DFT results

According to RPBE on rescaled r2SCAN geometries, an isolated 4.97 nm thick (0001) slab of C1 W1 [P-6m2, #187] (35-atomic-layer slab with two W-terminated surfaces) (remark: not checked against measurements) has a formation energy per atom relative to the bulk compound at 0 K (chemical potential of excess atoms taken from tungsten metal) of 0.083 eV per atom and an excess energy per unit nominal surface area at 0 K with metallic tungsten as the reference for surplus atoms of 3.13 J m-2.